Computed values

At the PBEsol level, a thin film exposing the (0001) face of Ca2Mg4Zn (film thickness ~15 Å, plane indexed on the ordered lattice, Li replacing the outermost Mg atoms) shows a density of states N(E) averaged over approximately EF ± 0.2 eV of 0.629 states/eV per atom.
According to LDA, a thin film exposing the (0001) face of Ca (about 13 Å thick, with strontium in place of the outermost calcium) has a density of states N(E) averaged over approximately EF ± 0.2 eV of 1.585 states/eV per atom.
At the HSE06 level, the (100) surface of BaMn2Ge2 [I4/mmm] (6.0 Å film) shows a density of states N(E) averaged over approximately EF ± 0.2 eV of 0.299 states/eV per atom, an electron spin polarization in an energy window around EF of 6.70 % and a maximum site-projected spin moment of 3.593 μB.
At the HSE06 level, CaIrGaSn [Cmc21] shows a density of states N(E) averaged over approximately EF ± 0.2 eV of 0.383 states/eV per atom.
At the HISS level, Y4CuIn(100) [P21/m] (10.4 Å thick layer) shows a density of states N(E) averaged over approximately EF ± 0.2 eV of 0.857 states/eV per atom.
According to PBEsol, SrMg6La5(100) [Immm] (8.3 Å thick layer) has a density of states N(E) averaged over approximately EF ± 0.2 eV of 1.127 states/eV per atom.
According to r2SCAN, the (100) surface of HfZrCN [I-4m2] (9.2 Å film) has a density of states N(E) averaged over approximately EF ± 0.2 eV of 0.158 states/eV per atom.
At the EV93 level, PtAu [Cmmm] shows a density of states N(E) averaged over approximately EF ± 0.2 eV of 0.561 states/eV per atom and a ⟨vF⟩ of 6.992 10⁵ m/s.
According to HSE06, Sc5GaTe4(110) [I4/m] (12.9 Å thick layer) has a density of states N(E) averaged over approximately EF ± 0.2 eV of 0.426 states/eV per atom.
At the HSE06 level, Ir8Cu(110) [I4/mmm] (22.9 Å thick layer) shows a density of states N(E) averaged over approximately EF ± 0.2 eV of 0.811 states/eV per atom.
At the PBEsol level, the (001) surface of YScIr [Pnma] (17.1 Å film) shows a density of states N(E) averaged over approximately EF ± 0.2 eV of 1.006 states/eV per atom.
At the r2SCAN-L level, ZrTiTe3 [P21/m] shows a density of states N(E) averaged over approximately EF ± 0.2 eV of 0.557 states/eV per atom.